First-principles data

SiOCH model surface of methylated a-SiO<sub>2</sub> (2.8 Si-CH<sub>3</sub>/nm², 1.4 OH/nm²), reaction O-H* + Ru(chd)(CO)3 → O-Ru(CO)3(chd·H)* (Ru(chd)(CO)3 = tricarbonyl(1,3-cyclohexadiene)ruthenium) at a full inhibitor layer of acetic acid (bound by AcOH + OH* → C2H3O2* + H2O; 0.7 per nm²), surface cell area 1.45 nm², p = 10 Pa | transition-state theory on HSE06-D3(BJ)//r²SCAN+rVV10 (remark: not checked against measurements; a higher saddle may lie on the way; an unconfirmed saddle; one patch of a glass that a learned potential made; the slab may have a lower form; with estimated vibrations) | log10 of the first-order rate constant for reaction of the adsorbed species, in s⁻¹, at 250 °C: -16.6
amorphous Si3N4 with 4.3 NH2 and 4.3 NH per nm², reaction N-H* + Hf(MeCp)2Me2 → N-Hf(MeCp)Me2* + MeCpH (Hf(MeCp)2Me2 = dimethylbis(methylcyclopentadienyl)hafnium), 2.33 nm² cell, gas at 10 Pa | transition-state theory on rev-vdW-DF2//r²SCAN+rVV10 (remark: this method missed its lab check on sticking probabilities; its edge-sharing tetrahedra may be unusually reactive; one patch of a glass that a learned potential made; the slab has a lower form; with estimated vibrations) | log10 of the first-order rate constant for reaction of the adsorbed species, in s⁻¹, at 250 °C: -6.4
amorphous HfO2 with 6.7 OH per nm², reaction O-H* + HfCp2Me2 → O-Hf(C5H5)Me2* + CpH (HfCp2Me2 = bis(cyclopentadienyl)dimethylhafnium) at a full inhibitor layer of butanethiol (bound by BuSH + OH* → C4H9S* + H2O; 3.3 per nm²), less one molecule per cell,, 1.19 nm² cell, gas at 10 Pa | transition-state theory on ωB97M-V//r²SCAN+rVV10 (remark: not checked against measurements; one patch of a glass that a learned potential made; with estimated vibrations) | log10 of the first-order rate constant for reaction of the adsorbed species, in s⁻¹, at 250 °C: -0.7
a-Al<sub>2</sub>O<sub>3</sub> (7.2 OH/nm²), reaction O-[C4H12NSi]* + HfCl4 → O-HfCl3* + [C4H12NSi]Cl at a full inhibitor layer of bis(dimethylamino)dimethylsilane (bound by SiMe2(NMe2)2 + H* → SiC4H12N* + C2H7N; 1.8 per nm²), less one molecule per cell,, surface cell area 1.11 nm², p = 10 Pa | transition-state theory on rev-vdW-DF2//r²SCAN+rVV10 (remark: not checked against measurements; an unconfirmed saddle; one patch of a glass that a learned potential made; the slab has a lower form; with estimated vibrations) | log10 of the first-order rate constant for reaction of the adsorbed species, in s⁻¹, at 250 °C: -10.6